First-principles data

- L12 AuAg3: rVV10 (remark: doubtful) density of states within about 0.2 eV of the Fermi level 0.312 states/eV per atom, mean Fermi velocity 10.65 10⁵ m/s
- zirconium vanadium molybdenum nitride Zr2VMo3N6 (No. 149): r²SCAN volume 10.5 Å³ per atom
- CuZnInSe3 (Cm): PET-OMat-S+D3(BJ) (machine-learned potential) formation energy -0.46 eV per atom
- Ag2CdGeS2Te2 (No. 5): PET-MAD-S 1.6 (machine-learned potential) formation energy -0.32 eV per atom
- barium strontium indium oxide BaSrIn4O8 (No. 6): r²SCAN static dielectric constant 12.5
- K2LiScI2Br4 (I4/m), -1.5% biaxial strain in the (110) plane: PET-OMAD-S (machine-learned potential) energy relative to the unstrained cell 1.612 meV/atom, mean in-plane stress, positive in tension -0.576 GPa
- VPd2Al (Fm-3m): r²SCAN (remark: not the ground state) lowest optical phonon at the zone centre (negative if imaginary) 115.2 cm⁻¹
- magnesium lanthanum nickel silicide MgLaNi2Si2 (No. 164): GGA-PBEsol (remark: without LO-TO splitting) highest zone-center phonon 358 cm⁻¹
- potassium silver chloride KAg2Cl3 (No. 71): GGA-PBEsol mean electronic relative permittivity 3.819, long-wavelength refractive index (mean over directions) 1.954
- rock-salt NaCl: GGA-PBEsol static dielectric constant 6.0; vs experiment: static permittivity = 5.9 (halite, at 1 MHz)
- intermetallic NbMo5 (No. 123): HSE06 (remark: doubtful: it includes the strain energy of another functional's geometry) formation energy -0.07 eV per atom
- intermetallic V3Al (No. 123), -2.4% biaxial strain in the (100) plane, other dimensions held: r²SCAN lowest optical phonon at the zone centre (negative if imaginary) 193.6 cm⁻¹
- lutetium dititanate (No. 12), +3% uniaxial strain along [001], other dimensions held: GGA-PBEsol energy relative to the unstrained cell 7.426 meV/atom, uniaxial stress, positive in tension 5.606 GPa
- Hg2MgSSe2 (No. 156): HISS volume 26.7 Å³ per atom
- intermetallic MgHfZn6 (No. 123): PET-OMat-S (machine-learned potential) formation energy -0.11 eV per atom
- barium tantalum niobium oxide Ba2TaNbO7 (No. 8): r²SCAN volume 20.4 Å³ per atom